crystal & symmetry & theory & result \\
\hline
SrCo2Si & R-3m & r2SCAN & average net Bader charge per Sr atom 1.34 e; average net Bader charge per Co atom -0.41 e; average net Bader charge per Si atom -0.52 e \\
RhIrP6 & C2/m & r2SCAN & Re(ε) at 633 nm 18; imaginary relative permittivity (2nk) at 633 nm 1.6 \\
LiAg3Np2S6 & C2/m, monoclinic & r2SCAN & electron mass parallel to the b-axis 6.1 mₑ; electron effective mass at 14° from [101] 20 mₑ; electron effective mass at 24° from [10−1] 39 mₑ \\
CaRuPd2Ga4 & R-3m, rhombohedral & r2SCAN & magnitude of CQ(Pd) 14.8 MHz; highest nuclear quadrupole resonance frequency of palladium 4.44 MHz \\
RbZnP3O9 & R32 & r²SCAN shifted to the HSE06 gap & direct absorption edge (α = 1 μm⁻¹) 7.41 eV; calculated offset of the absorption onset above the band gap 0.50 eV; direct absorption edge (α = 10 μm⁻¹) 8.71 eV; α at 589 nm (direct transitions only) 0.00 per μm; ideal solar conversion efficiency of a 0.5 micron thick PV cell without phonon-assisted absorption 0.0 % \\
Sc6NpO12 & R-3, rhombohedral & r²SCAN+U & E_VBM − E_VBM(opposite spin) 0.06 eV; opposite-spin CBM relative to the overall CBM 0.12 eV \\
Li4Au2InAl & P-4m2 & r2SCAN & Au 5d contribution to N(EF) in states per eV per Au atom 0.089; In 5s contribution to N(EF) in states per eV per In atom 0.056; In 5p contribution to N(EF) in states per eV per In atom 0.78; Al 3p contribution to N(EF) in states per eV per Al atom 0.72 \\
Mg3Sn7 & C2/m & r2SCAN & shear modulus 5.2 GPa; E 15.0 GPa; Poisson ratio 0.45; mass density 5.97 g/cm^3; bulk modulus 49.1 GPa; elastic anisotropy index Aᵁ 8.6 \\